When SnIn2S5 [P1] is calculated with v2-sregTM, the theoretical band gap is 1.75 eV.
When ordered Ca2SnTe3.5Se0.5 [Pm] is calculated with r2SCAN+SOC, the volume is 32.3 Å³ per atom.
When Ga3PdLa [I4mm] is calculated with r²SCAN (remark: without LO-TO splitting), the highest zone-center phonon is 215 cm⁻¹.
When Ir2TaZr5 [P-4m2] (constrained to the Ti5TaIr2 lattice) is calculated with r²SCAN, the mean distance to the nearest neighbour is 2.566 Å and the mean distance from the Zr site to its 14 nearest neighbours is 2.917 Å.